First-principles data

monoclinic Hf1 O8 Ti1 Zr2 (P2/m), ε<sub>biax</sub> = -1% in the (001) plane / r2SCAN / distance from Hf to its farthest first-shell neighbor 2.089 Å / strain component in the direction normal to (001) 1.249 %
orthorhombic Al2 Ca1 Hf1 O6 (Imm2), +1.2% uniaxial strain parallel to [100] / PBEsol / distance from Hf to its farthest first-shell neighbor 2.097 Å / mean strain normal to the load axis -0.234 %
HfTiSi2 (P21/m), +2% uniaxial strain along [010] / LDA / distance from Hf to its farthest first-shell neighbor 2.782 Å / mean strain normal to the load axis -0.563 %
monoclinic Hf1 Ir1 Si4 Ti2 (Pm), ε<sub>biax</sub> = -1.2% in the (001) plane / r2SCAN / distance from Hf to its farthest first-shell neighbor 2.799 Å / strain component in the direction normal to (001) 1.679 %
monoclinic Hf3 N4 O6 Zr3 (Cm), +2% uniaxial strain parallel to [010] / r2SCAN / distance from Hf to its farthest first-shell neighbor 2.280 Å / mean strain normal to the load axis -0.612 %
orthorhombic Hf1 Nb2 O8 Zr1 (Amm2), ε<sub>biax</sub> = -2% in the (001) plane / r2SCAN / distance from Hf to its farthest first-shell neighbor 2.352 Å / strain component in the direction normal to (001) 1.162 %
orthorhombic Hf1 N4 Nb3 (Imm2), ε<sub>biax</sub> = +3% in the (100) plane / r2SCAN / distance from Hf to its farthest first-shell neighbor 2.297 Å / strain component in the direction normal to (100) -1.697 %
orthorhombic Hf2 Nb1 O8 Ti1 (Pmmm), ε<sub>biax</sub> = +1.2% in the (100) plane / PBEsol / distance from Hf to its farthest first-shell neighbor 2.082 Å / strain component in the direction normal to (100) -0.854 %